Relaxed structures from a DFT study of the aqueous cleavage of the Si-O bond of Si(CH3)(OH)2-OSiH3 (a cluster model of a low-k organosilicate) by water (helped by HF); 3 further explicit waters

They can include metastable forms and fragments. Learned potentials proposed many of the starting structures.

The products' complex (1 C, 1 F, 17 H, 7 O and 2 Si atoms, singlet), relaxed in B3LYP-D4 in a continuum of water:
28
pbc="F F F"
C 1.325 0.504 1.154
Si 1.376 -0.947 0.028
O 2.51 -0.838 -1.157
O -0.045 -1.257 -0.73
O -0.782 0.876 -2.141
Si 0.241 1.58 -3.24
O -2.045 -1.824 1.164
F 0.115 -2.932 2.823
O -1.95 2.321 -0.282
O -2.315 0.792 1.935
O 1.672 -2.293 0.978
H 0.983 1.397 0.607
H 0.627 0.321 1.986
H 2.322 0.713 1.575
H 3.397 -0.514 -0.937
H -0.389 -0.522 -1.309
H -0.494 2.534 -4.108
H 1.34 2.306 -2.554
H 0.796 0.479 -4.057
H -1.517 -2.287 1.84
H -1.223 1.451 -1.441
H -1.39 3.065 -0.012
H -1.414 -1.692 0.423
H -2.065 1.771 0.539
H -2.219 -0.165 1.694
H -1.592 0.963 2.558
H 0.758 -2.694 2.119
H 1.979 -3.107 0.543
